A Ga atom (bonded to 4 O and 1 H; to 5 O without the defect; 1.74 Å from the defect) at an O vacancy holding two H (charge 0; as two H on metals; the missing O was bonded to 3 Ga; nearest metals Ga at 1.6 Å, Ga at 2.0 Å, Ga at 2.1 Å, Ga at 3.0 Å and Ga at 3.6 Å) in amorphous Ga2O3 was studied in DFT (r2SCAN) (remark: not checked against measurements; a learned potential made the glass; with the core hole its sign may differ), where its Ga 1s binding energy shift without final-state effects, relative to the Ga average in the defect-free film equals 0.08 eV and its defect-induced initial-state shift in the Ga 1s binding energy of the same atom equals 0.21 eV.
A Zn atom (bonded to 4 O; 2.47 Å from the defect) at interstitial H (charge -1; as a hydroxyl; nearest metals Zn at 2.5 Å, Zn at 2.6 Å, Zn at 2.6 Å, Zn at 2.6 Å and In at 2.7 Å) in amorphous In-Ga-Zn oxide (In:Ga:Zn = 1:1:2) was studied in DFT (r2SCAN) (remark: such values missed their lab check; a learned potential made the glass; it may ionize in a larger cell; metals trap two of the electrons, and in HSE06 such forms are almost never as stable as charge +1; includes a lasting rearrangement of the glass; the sign means little, as η is near 1), where its ⁶⁷Zn NMR quadrupolar coupling parameter C_Q equals 24.1 MHz and its η_Q equals 0.92.
the reaction Zr(cyclo[CCHCHCHCH])(CH3)2(Cp)* → Zr(CH3)2(Cp)* + cyclo[CCHCHCHCH]* on Si-terminated ZrSi2(021) (axes c < a < b) was studied in harmonic transition-state theory on rev-vdW-DF2 (remark: this method missed its lab check on barriers; the path may rise further; only an estimate, as no saddle converged), where its lg(k_fwd/s⁻¹) at 200 °C equals -0.9, its lg(k_fwd/s⁻¹) at 300 °C equals 1.7, its lg(k_fwd/s⁻¹) at 400 °C equals 3.5 and its log₁₀(k_−1/s⁻¹), reverse step, per site with θ = 1 for each reacting adsorbate, T = 300 °C equals -0.7.
N on the O site neighboring W on the Hf site in HfZrO₄ (space group Pc) (an ordered alloy, in its lowest form at each charge) was studied in DD-r2SCAN (remark: the supercell may bias an open shell's anisotropy; not checked against measurements), where its P_min (q = 0), lowest principal value of the elastic dipole tensor P_ij (P > 0 for expansion) equals -1.9 eV, its median of the three elastic dipole tensor eigenvalues for the defect with charge 0 (positive when the crystal tends to expand) equals 1.3 eV and its largest eigenvalue of the defect force-dipole tensor at charge 0 (positive when the defect expands the lattice) equals 7.2 eV.
Within rev-vdW-DF2 on r2SCAN+rVV10 geometries, the reaction Si-O + H2S → Si-SH + H-O of one molecule with one Si-O bond in amorphous SiOCN containing 11 atomic percent hydrogen (modeled as Si₄₀O₄₀N₁₈C₁₀H₁₄) (at one 1.63 Å bond picked for a low transition state, with the attacked Si bonded to 4 O, and the leaving O to 2 Si at an angle of 144° to the bond) (remark: not checked against measurements; the glass is a bond-switching model) is found to have an insertion energy of the intact molecule from the gas phase to a site beside the bond in the empty glass of -0.63 eV.
Ru-for-Si substitution at the (114)[11̄0] symmetric tilt grain boundary in MoSi₂ with the C11b structure (one solute atom per 0.81 nm²) was studied in DFT (r2SCAN) (remark: not checked against measurements; may not be fully relaxed), where its minimum segregation energy over all sites, relative to a substitutional site in bulk MoSi₂ (negative if bound) equals -4.06 eV.
A Ga atom (bonded to 4 O; 3.75 Å from the defect) at an O vacancy (charge +2; the missing O was bonded to 4 Zn; nearest metals Zn at 2.3 Å, Zn at 2.5 Å, Zn at 2.7 Å, Zn at 2.7 Å and Ga at 3.3 Å) in amorphous gallium zinc oxide with an atomic Ga:Zn ratio of 1:1 was studied in HSE06 on r2SCAN geometries (remark: such values missed their lab check; a learned potential made the glass), where its ⁷¹Ga quadrupole coupling C_Q (eQV_zz/h) equals 21.7 MHz.
InN (P63mc) with S on 6.25% of the N sites (2.0×10²¹ cm⁻³) (periodic array of neutral dopants, at the undoped r2SCAN lattice, no spin-orbit coupling) was studied in HSE06 on r2SCAN geometries (remark: this method missed its lab check), where its shift of the absorption onset to higher energy on filling the rigid bands of the undoped host with as many electrons equals 2.386 eV, its rigid-band conductivity effective mass of the pure host at the same free-electron density equals 0.522 m₀ and its ħω_p (unscreened, undoped host in the RBA, equal electron density) equals 2.30 eV.